Compound  Symmetry  System  Theory  Result  expt.
tetragonal Rh$_3$CuAl$_2$  P4/mmm, #123  neutral Rh monovacancy (V$_{\mathrm{Rh}}$) (14-fold site), 24-atom cell, from the pure elements  r2SCAN+rVV10  defect formation energy 2.3 eV  -
rhombohedral InSe  R$\bar{3}$m, #166  -  GW (G₀W₀@r2SCAN)  calculated band gap 1.3 eV  InSe (hexagonal): band gap 1.32 eV (30 K)
orthorhombic KGaSb$_4$  Pnma, #62  Ga-site Zn (Zn$_{\mathrm{Ga}}$), 1 in 8  DFT (PBEsol)  substitutional energy 0.6 eV  -
hexagonal WAl$_5$  P6$_3$22, #182  W-site Fe (Fe$_{\mathrm{W}}$), 1 in 6  hybrid DFT (HSE06)  substitutional energy 2.3 eV  -